LaMg4Ge3 (space group P4/mmm) by HSE06 → calculated energy band gap 0.00 eV
Mg₂Sn₂Se₃Te (space group #8) by HSE12s → calculated energy band gap 0.67 eV
Be₃ZnSe₄ (space group #215), pressurized to 4 GPa by DD-r²SCANH → calculated energy band gap 3.91 eV
Ru₃ZnAl₄ (space group #47) by HSEsol → calculated energy band gap 0.00 eV
BiSbO3 (space group Pna21), -1.5% uniaxial strain along [100] by PBE0-1/3 → calculated energy band gap 4.71 eV
HgZn₃Se₃Te (space group #25) by r²SCAN → calculated energy band gap 0.82 eV
Mg3ZnO4 (space group P3m1), +0.75% biaxial strain in the (0001) plane by PBEsol → calculated energy band gap 2.04 eV
AgInSTe (space group #24) by GW (G0W0 from HSE06) → calculated energy band gap 1.23 eV
Li2O (space group P42/mnm) by HSE06 → calculated energy band gap 5.21 eV; vs measured: Li2O (Fm-3m): band gap 8.0 eV (single crystal)
RbAgSnCl₆ (space group #149), keeping the CsAgSnCl₆ lattice by TASK → calculated energy band gap 2.85 eV
Ru₄Al₃Ge (space group #47) by HSE06 → calculated energy band gap 0.00 eV
PtIn (space group #194) by LDA → calculated energy band gap 0.00 eV
RuMoCN (space group #38) by PBEsol → calculated energy band gap 0.00 eV
CsYO₂ (space group #194) by RS-DDH → calculated energy band gap 4.87 eV
Hf3CN2 (space group P-62m) by HISS → calculated energy band gap 0.00 eV
Cs2HfF6 (space group P-3m1) by DD-r²SCANH → calculated energy band gap 12.84 eV